Calculated properties

- As4Se3S3, sheet: GGA-PBE (remark: doubtful) electron affinity 3.66 eV
- karrooite (MgTi2O5), (001)-oriented surface, 5.0 Å slab: LDA+U electron affinity 3.00 eV
- NbVC [P21/m, no. 11]: SevenNet-0 (machine-learned potential) volume 12.9 Å³ per atom
- zinc-blende SiGe [F-43m], (110) surface, 7.9 Å film, hydrogen-capped: WC theoretical smallest direct gap 1.248 eV
- PtSeTe [Cm, no. 8], (010)-oriented surface, 7.8 Å slab: GGA-PBEsol density of states within about 0.2 eV of the Fermi level 0.558 states/eV per atom
- TaNbAsP [P3m1]: GGA-PBE density of states within about 0.2 eV of the Fermi level 0.193 states/eV per atom, shear modulus (Hill average) 112.4 GPa, Young's modulus (Hill average) 278.9 GPa, elastic constant C11 257.9 GPa, elastic constant C12 101.9 GPa, elastic constant C13 141.3 GPa
- NaLiTaNbO6 [C2, no. 5], neutral interstitial Cu (Cu(i)), relative to the pure elements, supercell of 30 atoms: SevenNet-l3i5 (machine-learned potential) defect formation energy 2.09 eV
- Ga2InN3 [R3, no. 146], N-site As (As(N)) (site 1 of 4), 1 of 12 replaced: optB88-vdW (remark: doubtful: it includes the strain energy of another functional's geometry) substitution energy 1.65 eV